Simulation summary

compound  functional  remark  Ni–C distance in the transition state, breaking bond [Å]  magnitude of the TS imaginary frequency with the slab atoms held fixed [cm^-1]  net Bader charge of the adsorbate at the transition state [e]  ZPE(TS) − ZPE(reactant state) [eV]
Ni(CH3N(CH3)CH2C(CH3)O)* → Ni* + CH3N(CH3)CH2C(CH3)O* on the Al-terminated NiAl(100) surface  rev-vdW-DF2  an earlier saddle may be higher  2.54  102  -3.26  -0.03